{"formula": "Al4Co2TaTi", "sg": "Pmm2, No. 25", "case": "(010) plane strained biaxially by +0.75%", "xc": "vdW-DF-C09", "DOS within ~0.2 eV of EF [states/eV per atom]": 0.424}
{"formula": "SbSc2Se", "sg": "R-3m, No. 166", "xc": "DFT (r2SCAN)", "DOS within ~0.2 eV of EF [states/eV per atom]": 0.454, "avg. Fermi velocity vF [10⁵ m/s]": 5.144}
{"formula": "Ga4PtRu3", "sg": "R-3m, No. 166", "xc": "DFT (PBEsol)", "DOS within ~0.2 eV of EF [states/eV per atom]": 0.332}
{"formula": "Ca3MgZn2N2Bi2", "sg": "Pm", "xc": "r2SCAN+D4", "DOS within ~0.2 eV of EF [states/eV per atom]": 0.065}
{"formula": "Hf2Pt3Ru3", "sg": "Pmmm, No. 47", "xc": "rev-vdW-DF2", "DOS within ~0.2 eV of EF [states/eV per atom]": 0.921}
{"formula": "Au5HfZn4", "sg": "P4/mmm, No. 123", "case": "biaxially strained by +2% in the (001) plane, cell otherwise fixed", "xc": "DFT (r2SCAN)", "DOS within ~0.2 eV of EF [states/eV per atom]": 0.378, "average of the two in-plane principal stresses (tension taken as positive) [GPa]": 4.970}
{"formula": "Ge2NbSi4W2", "sg": "Fmm2, No. 42", "case": "uniaxial [010] strain of -2.25%", "xc": "MS-PBEl", "DOS within ~0.2 eV of EF [states/eV per atom]": 0.280}
{"formula": "PdRuSi", "sg": "P4/nmm, No. 129", "case": "in the CoPdSi lattice", "xc": "DFT (r2SCAN)", "DOS within ~0.2 eV of EF [states/eV per atom]": 0.881}